First-principles data

| crystal | system | method | remark | initial-state contribution to the Ga 1s binding energy shift from the average over Ga atoms in the defect-free film [eV] | initial-state Ga 1s core-level shift (CLS) from the same atom's binding energy in the pristine structure [eV] |
|---|---|---|---|---|---|
| amorphous Ga2O3 | Ga atom (bonded to 6 O; to 5 O without the defect; 3.87 Å from the defect) at an O vacancy holding two H (charge +2; as one H on metal and a hydroxyl; the missing O was bonded to 3 Ga; nearest metals Ga at 1.8 Å, Ga at 1.9 Å, Ga at 2.2 Å, Ga at 2.8 Å and Ga at 2.9 Å) | r2SCAN | not checked against measurements; a learned potential made the glass; without the cell's charged background, about 0.2 eV higher per unit of positive charge; with the core hole its sign may differ | -0.13 | 0.07 |
| InGaZnO4 (amorphous, quench rate = 270 K/ps) | Ga atom (bonded to 4 O; 3.47 Å from the defect) at interstitial H (charge +1; as a hydroxyl; nearest metals Ga at 2.6 Å, Zn at 2.7 Å, In at 2.7 Å, In at 3.0 Å and In at 3.0 Å) | r2SCAN | not checked against measurements; a learned potential made the glass; includes a lasting rearrangement of the glass; without the cell's charged background, about 0.2 eV higher per unit of positive charge; with the core hole its sign may differ | -0.07 | -0.16 |
| In-Ga-O in the amorphous phase (In:Ga at. ratio 1:1) | Ga atom (bonded to 5 O; 3.74 Å from the defect) at interstitial H (charge -1; as H on metal; nearest metals Ga at 1.6 Å, Ga at 2.0 Å, Ga at 2.8 Å, In at 3.2 Å and In at 3.2 Å) | r2SCAN | not checked against measurements; a learned potential made the glass; usually not the lowest form at this charge; without the cell's charged background, about 0.2 eV higher per unit of positive charge; with the core hole its sign may differ | 0.06 | -0.07 |
| amorphous In-Ga-Zn oxide (In:Ga:Zn = 1:2:1) | Ga atom (bonded to 4 O; to 5 O without the defect; 2.62 Å from the defect) at an O vacancy (charge 0; the missing O was bonded to 3 Ga; nearest metals Ga at 1.5 Å, Ga at 1.7 Å, Ga at 2.6 Å, Ga at 3.4 Å and Zn at 3.4 Å) | r2SCAN | not checked against measurements; a learned potential made the glass; with the core hole its sign may differ | -0.31 | -0.01 |
| a-In–Ga–Zn–O with cation ratio In:Ga:Zn = 1:1:2 | Ga atom (bonded to 4 O; 3.44 Å from the defect) at an O vacancy holding one H (charge -1; as H on metal; the missing O was bonded to 1 In and 2 Zn; nearest metals Zn at 1.6 Å, Zn at 1.9 Å, In at 2.0 Å, Zn at 3.0 Å and Zn at 3.1 Å) | r2SCAN | not checked against measurements; a learned potential made the glass; it may ionize in a larger cell; metals trap two of the electrons, and in HSE06 such forms are almost never as stable as charge +1; without the cell's charged background, about 0.2 eV higher per unit of positive charge; with the core hole its sign may differ | 0.25 | -0.06 |
| amorphous In-Ga-Zn oxide (In:Ga:Zn = 1:3:2) | Ga atom (bonded to 4 O; 2.74 Å from the defect) at interstitial H (charge -1; as a hydroxyl; nearest metals Ga at 2.4 Å, Zn at 2.5 Å, Zn at 2.5 Å, Zn at 2.7 Å and Ga at 2.7 Å) | r2SCAN | not checked against measurements; a learned potential made the glass; metals trap two of the electrons, and in HSE06 such forms are almost never as stable as charge +1; includes a lasting rearrangement of the glass; without the cell's charged background, about 0.2 eV higher per unit of positive charge; with the core hole its sign may differ | -0.26 | 0.10 |